Simulation summary

Formula	Symmetry	Theory	Interband imaginary permittivity ε″ at 0.5 eV	Interband imaginary permittivity ε″ at 0.75 eV	Interband imaginary permittivity ε″ at 1 eV	Interband imaginary permittivity ε″ at 1.25 eV	Interband imaginary permittivity ε″ at 1.5 eV	Interband imaginary permittivity ε″ at 2 eV
Ba<sub>3</sub>Sb<sub>2</sub>F	Cmcm, orthorhombic	r2SCAN+rVV10	4.5	4.3	5.1	2.8	2.4	3.0